DFT results

GeV2O7 (space group Pa-3) | r²SCAN+U | heat of formation -2.16 eV per atom
Sc4Hf3O12 (space group P-1) | DFT (r2SCAN) | bulk modulus 197 GPa
Ti6Al2O (space group Fm-3m) | DFT (r2SCAN) | heat of formation -0.91 eV per atom
Re3TcC2 (space group Pmn21), rich: C | DFT-PBEsol | surface energy of the most stable facet and termination in the C-rich limit 3.80 J/m^2 | WF of the most easily formed facet in its most stable termination at the carbon-rich chemical potential limit 5.02 eV
Rb5Ce2GdS8 (space group Cm) | r²SCAN+rVV10 | ρ_calc 3.96 g/cm³ | energy relative to competing phases 15 meV per atom | cohesive energy Ec 4.49 eV per atom
RhAl (space group Pnma) | DFT (r2SCAN) | spin polarization P of the electric current (P < 0 for minority spin) 0.00 % | lowest Drude plasma frequency in any crystal direction 4.63 eV | largest plasma energy ħω_p along any direction 5.90 eV | bulk resistivity times mean free path, ρ0λ 12.2 10⁻¹⁶ Ω m² | ρλ along the best axis 9.4 10⁻¹⁶ Ω m² | worst-axis ρλ product 14.9 10⁻¹⁶ Ω m²
La2Zn3Cl12 (space group C2/c), (021) facet | r²SCAN+rVV10 | specific surface energy 0.28 J/m^2
NdRuGe (space group P4/nmm) | DFT (r2SCAN) | heat of formation -0.72 eV per atom
Zr3N2S2 (space group R-3m) | r²SCAN+D4 | heat of formation -1.83 eV per atom
Li2Mg3BeIn2Te8 (space group P-4) | r²SCAN+rVV10 | heat of formation -0.80 eV per atom
InAs3O6 (space group P4332) | a learned potential, on a structure that the potential relaxed and DFT didn't | V_MLIP (MLIP-relaxed geometry, not DFT-relaxed) 13.96 Å³ per atom | formation energy from a machine-learning potential on its own relaxed structure without DFT relaxation -1.346 eV per atom | MLIP energy above competing phases (MLIP-relaxed structure, no DFT relaxation) 169 meV per atom
K4CuCl5 (space group C2/m) | DFT (r2SCAN) | bulk modulus 14 GPa
TiV2Au2C2 (space group R-3m) | DFT (r2SCAN) | volume per atom 12.6 Å³ per atom
K2Ba5Mg4Mn8As12 (space group I4/mmm) | r²SCAN+rVV10 | ρ_calc 4.91 g/cm³ | energy relative to competing phases 24 meV per atom | cohesive energy Ec 3.70 eV per atom
Zn3SnAs2Te2 (space group P-4m2) | r²SCAN+rVV10 | net magnetization 0.00 μB per atom
MgGa2I8 (space group C2/m) | r²SCAN+rVV10 | bulk modulus 10 GPa
Cu6Au3Si (space group C2/m), (22-3) facet | DFT (r2SCAN) | specific surface energy 1.18 J/m^2
NaTlBi2Ti2O8 (space group P2_1), (100) facet, against: CdTe | band alignment (HSE06, as a correction to r²SCAN+rVV10) | electron injection barrier from CdTe at the most stable face (HSE06) 2.66 eV | hole barrier height Φh from CdTe (HSE06, most stable facet) -1.03 eV | HSE06 limiting barrier height for carriers from CdTe -1.03 eV
RhTaO4 (space group I4_1md) | the study of doping limits (r²SCAN, against HSE06's band edges) | p-type pinning energy relative to the VBM 0.70 eV | n-type doping limit (E_CBM − EF) 1.08 eV | lower of the n-type and p-type doping limits 0.70 eV
RbMgAs (space group P4/nmm) | DFT (r2SCAN) | heat of formation -0.83 eV per atom
MnFeCo2 (space group P4/mmm) | DFT (r2SCAN) | shear modulus μ 118 GPa | Young modulus 293 GPa
BeSiN2 (space group Pbam) | DFT (r2SCAN) | bulk modulus 239 GPa
Sc3ON2 (space group Immm) | DFT (r2SCAN) | shear modulus μ 157 GPa | Young modulus 376 GPa
Cu17AlP9 (space group I-4m2), (100) surface | DFT (r2SCAN) | specific surface energy 0.96 J/m^2